Calculated properties

derived from AMSET without the carriers' screening of phonons (r2SCAN's bands fitted to HSE06's, with spin-orbit coupling), and from the phonons' Boltzmann equation (r2SCAN) run on ordered CuIn0.5Ga0.5S2 (I-4) finished: peak figure of merit with holes at 600 K for the lattice scaled from 300 K = 0.366